Calculated properties

1. five-coordinate site of GaF3(01-12), reaction Ga* + 3 F* + THF(g) → Ga vacancy + GaF3(THF)(g) at a top Ga atom (originally bonded to 5 F), 2.01 nm² cell: r2SCAN+rVV10 (remark: not checked against measurements) overall reaction energy, normalized per atom removed 3.23 eV
2. fluorinated monoclinic HfO2(-111), with 18.3 F per nm², reaction Hf* + 4 F* + iPrOH(g) → Hf vacancy + HfF3(OiPr)(g) + HF(g) at a top Hf atom (originally bonded to 6 F; already out on the surface, 6.3 Å from its lattice site), in a rebuilt form of the surface, 1.31 nm² cell: ωB97M-V//r2SCAN+rVV10 (remark: r2SCAN+rVV10 missed its lab check on which materials etch; the surface has many rebuilt forms, and lower ones may exist; the surface is metastable, as it has a lower form) overall reaction energy, normalized per atom removed 2.89 eV